Simulation summary

MgB4O7 (Cmcm) by r2SCAN+rVV10 => formation enthalpy -2.73 eV atom⁻¹
Mg₃SbP (Pnma) by r2SCAN+rVV10 => formation enthalpy -0.61 eV atom⁻¹
HfNiAs₂ (P4/nmm) by r2SCAN+rVV10 => formation enthalpy -0.72 eV atom⁻¹
Mg₅Si (Cmcm) by r2SCAN meta-GGA => formation enthalpy -0.07 eV atom⁻¹
Cu₂SnTaTe₅ (C2) by r2SCAN+rVV10 => formation enthalpy -0.21 eV atom⁻¹
Ti₂OSe₂ (Pnma) by r2SCAN+rVV10 => formation enthalpy -1.89 eV atom⁻¹
BiSb2S5 (P-1) by r2SCAN+rVV10 => formation enthalpy -0.32 eV atom⁻¹
barringerite (diiron phosphide) by r2SCAN meta-GGA => formation enthalpy -0.31 eV atom⁻¹; vs observed: formation enthalpy = -161 kJ/mol (298 K)